Computed values

When ZnO in the flat-layer P6_3/mmc-type hexagonal structure (planarity imposed), cation sites 4.17% occupied by Ge and 4.17% vacant for charge neutrality (σ = 0, single SQS configuration, Zn44Ge2O48) is calculated with r²SCAN+rVV10, the mean Bader net atomic charge on zinc is 1.31 e, the mean Bader net atomic charge on germanium is 2.45 e and the mean Bader net atomic charge on oxygen is -1.31 e.

When wurtzite ZnO co-doped with Li (16.7% of cation sites) and Ga (16.7% of cation sites) (σ = 0, single SQS configuration, Zn32Li8Ga8O48) is calculated with r²SCAN+rVV10, the mean Bader net atomic charge on zinc is 1.28 e, the mean Bader net atomic charge on lithium is 0.89 e, the mean Bader net atomic charge on gallium is 1.91 e and the mean Bader net atomic charge on oxygen is -1.32 e.

We ran r²SCAN+rVV10 on Li+B co-substituted ZnO in the zinc blende structure (cation site fractions: Li 25%, B 25%) (σ = 0, single SQS configuration, Zn24Li12B12O48) and found that its mean Bader net atomic charge on zinc is 1.29 e, its mean Bader net atomic charge on boron is 2.42 e, its mean Bader net atomic charge on lithium is 0.89 e and its mean Bader net atomic charge on oxygen is -1.47 e.

When Hf0.5Zr0.5O2 in the tetragonal P42/nmc phase with 6.25% zinc and 6.25% tungsten substitution on the cation sublattice (σ = 0, single SQS configuration, Hf14Zr14Zn2W2O64) is calculated with r²SCAN+rVV10, the mean Bader net atomic charge on zinc is 1.39 e, the mean Bader net atomic charge on hafnium is 2.73 e, the mean Bader net atomic charge on zirconium is 2.69 e, the mean Bader net atomic charge on tungsten is 3.14 e and the mean Bader net atomic charge on oxygen is -1.33 e.

When wurtzite ZnO with Mn on 4.17% of the cation sites (stress-free, one quasi-random Zn46Mn2O48 cell) is calculated with r²SCAN+rVV10, the mean Bader net atomic charge on zinc is 1.29 e, the mean Bader net atomic charge on manganese is 1.43 e and the mean Bader net atomic charge on oxygen is -1.29 e.

When halite-type ZnS with magnesium replacing 8.33% of the host cations (σ = 0, single SQS configuration, Zn44Mg4S48) is calculated with r²SCAN+rVV10, the mean Bader net atomic charge on zinc is 1.04 e, the mean Bader net atomic charge on magnesium is 1.70 e and the mean Bader net atomic charge on sulfur is -1.10 e.